DFT results

tetragonal VScLiF6 (space group P42nm, no. 102) by r²SCAN+U -> electrons per atom (filled shells, Sc 3d) 1.0, band centre from the valence band top (filled shells, Sc 3d) -7.08 eV, electrons per atom (filled shells, V 3d) 3.4, band centre from the valence band top (filled shells, V 3d) -0.79 eV, electrons per atom (filled shells, F 2p) 5.6, band centre from the valence band top (filled shells, F 2p) -6.39 eV
CsK2AgI4 (space group Cmcm) by r²SCAN+rVV10 -> electrons per atom (filled shells, Cs 5p) 6.0, band centre from the valence band top (filled shells, Cs 5p) -7.48 eV, electrons per atom (filled shells, K 3p) 6.0, band centre from the valence band top (filled shells, K 3p) -12.58 eV, electrons per atom (filled shells, Ag 4d) 10, band centre from the valence band top (filled shells, Ag 4d) -2.51 eV
tetragonal CuPt9Mg2 (space group P4/mmm, no. 123) by DFT (r2SCAN) -> electrons per atom (filled shells, Pt 5d) 9.0, band centre from the Fermi level (filled shells, Pt 5d) -3.41 eV, electrons per atom (filled shells, Cu 3d) 9.7, band centre from the Fermi level (filled shells, Cu 3d) -2.42 eV
SrCa2Ag6 (space group P6/mmm) by DFT (r2SCAN) -> electrons per atom (filled shells, Ag 4d) 9.9, band centre from the Fermi level (filled shells, Ag 4d) -4.92 eV
orthorhombic MgRb2SiS4 (space group Fddd, no. 70) by r²SCAN+rVV10 -> electrons per atom (filled shells, Rb 4p) 6.0, band centre from the valence band top (filled shells, Rb 4p) -10.47 eV, electrons per atom (filled shells, Si 3p) 2.3, electrons per atom (filled shells, S 3p) 5.0, band centre from the valence band top (filled shells, S 3p) -1.81 eV
monoclinic IrY3Ge3 (space group C2/m, no. 12) by DFT (r2SCAN) -> electrons per atom (filled shells, Ge 4p) 3.0, band centre from the Fermi level (filled shells, Ge 4p) -2.99 eV
monoclinic Bi2Ir3S2 (space group C2/m, no. 12) by DFT (r2SCAN) -> electrons per atom (filled shells, Ir 5d) 7.9, band centre from the Fermi level (filled shells, Ir 5d) -3.41 eV, electrons per atom (filled shells, Bi 6s) 1.9, band centre from the Fermi level (filled shells, Bi 6s) -11.40 eV, electrons per atom (filled shells, Bi 6p) 2.8, band centre from the Fermi level (filled shells, Bi 6p) -4.06 eV
orthorhombic NbHf3B4 (space group Amm2, no. 38) by DFT (r2SCAN) -> electrons per atom (filled shells, Hf 5d) 2.9, band centre from the Fermi level (filled shells, Hf 5d) -2.43 eV, electrons per atom (filled shells, Nb 4d) 4.1, band centre from the Fermi level (filled shells, Nb 4d) -2.36 eV, electrons per atom (filled shells, B 2p) 2.5, band centre from the Fermi level (filled shells, B 2p) -3.54 eV